Calculations on an O atom (neighbours In at 2.08 Å (which has 5 O), Zn at 2.12 Å (5 O), Zn at 2.15 Å (4 O), In at 2.21 Å (5 O); 2.87 Å from the defect) at an O vacancy (charge +2; the missing O was bonded to 2 In and 2 Zn; nearest metals In at 1.6 Å, Zn at 2.8 Å, In at 2.8 Å, Zn at 3.2 Å and Zn at 3.2 Å) in amorphous In-Zn oxide (In:Zn = 1:3) with HSE06 on r²SCAN geometries (remark: such values missed their lab check; a learned potential made the glass; includes a lasting rearrangement of the glass) yield a ¹⁷O C_Q of -3.41 MHz and an asymmetry parameter η of the electric field gradient tensor of 0.86.

With optB88-vdW//r²SCAN+rVV10, we obtain for bis(ethylcyclopentadienyl)ruthenium adsorbed on a full inhibitor layer of ethanol (bound by EtOH + OH* → C2H5O* + H2O; 4.7 per nm²), less one molecule per cell, on amorphous Ta₂O₅ surface bearing 4.7 OH groups per nm² (1.27 nm² cell) (remark: not checked against measurements; one patch of a glass that a learned potential made; the slab has a lower form) an E_ads of the molecule (negative = bound) of -1.06 eV.